{"compound": "SrFeB", "space_group": "P4/nmm, No. 129", "method": "r2SCAN+rVV10", "bare plasma frequency ωpl [eV]": 2.21, "root-mean-square Fermi velocity [×10⁵ m/s]": 2.78, "product of resistivity and mean free path [×10⁻¹⁶ Ω m²]": 30.5, "lowest plasma frequency ωp [eV]": 0.30, "largest principal value of ωp [eV]": 2.70, "ρ × λ (best axis) [×10⁻¹⁶ Ω m²]": 20.5}
{"compound": "C14H14Br2N4Pb", "space_group": "P2/c, No. 13", "method": "r2SCAN+rVV10", "per-atom electron population of the occupied N(2p) states": 3.4, "normalized first moment of the occupied N 2p projected density of states about the VBM [eV]": -4.25, "per-atom electron population of the occupied H(1s) states": 0.7, "normalized first moment of the occupied H 1s projected density of states about the VBM [eV]": -5.70, "per-atom electron population of the occupied Br(4p) states": 5.5, "normalized first moment of the occupied Br 4p projected density of states about the VBM [eV]": -1.57}
{"compound": "Dy3NiGaS7", "space_group": "P63", "method": "r²SCAN", "effective mass of electrons [m_e]": 5.70}
{"compound": "Dy5Ge3B", "space_group": "P63/mcm, No. 193", "method": "r²SCAN", "mean Bader basin volume V_Bader of Dy [Å³]": 17.9, "mean Bader basin volume V_Bader of Ge [Å³]": 31.7, "mean Bader basin volume V_Bader of B [Å³]": 18.6}
{"compound": "Mg6PtAu5", "space_group": "Immm, No. 71", "method": "r²SCAN", "per-atom electron population of the occupied Pt(5d) states": 9.5, "barycentre of the filled part of the Pt 5d band referenced to the Fermi energy [eV]": -3.14, "per-atom electron population of the occupied Au(5d) states": 9.8, "barycentre of the filled part of the Au 5d band referenced to the Fermi energy [eV]": -5.10}
{"compound": "Na6SnCl8", "space_group": "Fm-3m, No. 225", "method": "r2SCAN+rVV10", "n-type DOS effective mass [m_e]": 2.4, "effective density of states at the conduction band edge at room temperature [cm^-3]": 9.4e+19, "energy separation between the two lowest conduction bands [eV]": 0.33, "effective mass of a hole (m*h) [m_e]": 2.8, "hole density-of-states effective mass [m_e]": 9.6, "effective density of states in the valence band at room temperature [cm^-3]": 7.5e+20}
{"compound": "Sc3CSeF", "space_group": "P21/m", "method": "r²SCAN", "NN Sc–F separation [Å]": 2.13, "NN Sc–C separation [Å]": 2.23, "NN Sc–Se separation [Å]": 2.75}
{"compound": "CsPtHCl6", "space_group": "P1, No. 1", "method": "HSE", "calculated Eg [eV]": 2.82}
{"compound": "RbSrPO4 (rubidium strontium orthophosphate)", "space_group": "Pnma, No. 62", "method": "r²SCAN", "Bader partial charge averaged over Rb sites [e]": 0.85, "Bader partial charge averaged over Sr sites [e]": 1.69, "Bader partial charge averaged over P sites [e]": 3.84, "Bader partial charge averaged over O sites [e]": -1.60}
{"compound": "Ta2NbRu", "space_group": "P4/mmm, No. 123", "method": "r²SCAN", "G [GPa]": 96.5, "E-modulus [GPa]": 254, "Poisson ratio (ν)": 0.32, "density ρ [g cm⁻³]": 13.7, "bulk modulus of elasticity [GPa]": 231, "Ranganathan–Ostoja-Starzewski anisotropy index": 0.04}
{"compound": "TbRu4P12", "space_group": "Im-3, No. 204", "method": "r²SCAN", "Vzz at the Tb nucleus [×10²¹ V/m²]": 0.00, "Vzz at the Ru nucleus [×10²¹ V/m²]": 8.73, "ruthenium electric field gradient (EFG) asymmetry parameter": 0.00, "magnitude of the Ru quadrupole coupling constant [MHz]": 97.1, "highest ν_NQR(Ru) [MHz]": 29.1, "Vzz at the P nucleus [×10²¹ V/m²]": -5.68}
{"compound": "Sr2Pd4CuGa3", "space_group": "P-4m2, No. 115", "method": "r²SCAN", "per-atom electron population of the occupied Ga(4p) states": 2.3, "barycentre of the filled part of the Ga 4p band referenced to the Fermi energy [eV]": -2.73}